Computed values

| Crystal | Method | CBO (Ag5SbS4 − C) [eV] |
|---|---|---|
| C(111) (Fd-3m) with an Ag5SbS4(010) (Cmc2_1) overlayer | r2SCAN+rVV10 with HSE06 band edges | -2.47 |